threefold-coordinated Ge atom with one dangling bond and three Ge neighbours, near the interface between SiO2 and Ge(001), 1.1 Å into the Ge from interface 2, total charge 0, reaction: Ge• + HF → Ge-F + H; RPBE (remark: one path at one site in one model; not checked against measurements); EIS − E(DB⁰) − E(HF, gas): -0.19 eV; final-state energy on the reaction path, measured from the unreacted neutral dangling bond and isolated HF: 1.89 eV; reaction energy referenced to isolated reactants, with the products fully separated: 1.81 eV
Ge dangling bond bonded to two Si atoms and one Ge atom near the interface between SiO2 and fully relaxed Si0.5Ge0.5(001), 1.4 Å into the Si0.5Ge0.5 from interface 1, total charge 0, reaction: Ge• + HF → Ge-F + H; r2SCAN+rVV10 (remark: one path at one site in one model; the released atom ends up bonded, not free; not checked against measurements); EIS − E(DB⁰) − E(HF, gas): -0.40 eV; ΔETS vs. DB⁰ + HF(g): 1.31 eV; final-state energy on the reaction path, measured from the unreacted neutral dangling bond and isolated HF: 0.11 eV
an As dangling bond (backed by three Ga) near the interface of HfO2 on GaAs(110), 1.2 Å into the GaAs from interface 2, the lower (110) face of GaAs against HfO2, total charge 0, reaction: As• + HF → As-F + H; RPBE (remark: one path at one site in one model; the dangling bond's spin starts on another atom; the released atom ends up bonded, not free; an end point may not be fully relaxed; the path dips below its start; the reactants have a lower arrangement; not checked against measurements); EIS − E(DB⁰) − E(HF, gas): 0.93 eV
Ga dangling bond with two As and one O back-bond near the Al2O3/Ga-terminated GaAs(001) interface, 0.8 Å into the GaAs from interface 1, the upper cation-terminated (001) face of GaAs against Al2O3, total charge 0, reaction: among the atoms of Ga• + HF, a step that breaks As-Ga, Al-O and F-H and forms Al-F; LC-ωPBE (remark: one path at one site in one model; an end point may not be fully relaxed; not checked against measurements); EIS − E(DB⁰) − E(HF, gas): 0.04 eV; final-state energy on the reaction path, measured from the unreacted neutral dangling bond and isolated HF: -1.15 eV
Ge dangling bond bonded to two Si atoms and one Ge atom near the interface between SiO2 and fully relaxed Si0.25Ge0.75(001), 0.9 Å into the Si0.25Ge0.75 from interface 1, total charge 0, reaction: Ge• + HF → Ge-F + H; r2SCAN+rVV10 (remark: one path at one site in one model; the released atom ends up bonded, not free; an end point may not be fully relaxed; not checked against measurements); EIS − E(DB⁰) − E(HF, gas): -0.37 eV; ΔETS vs. DB⁰ + HF(g): 0.80 eV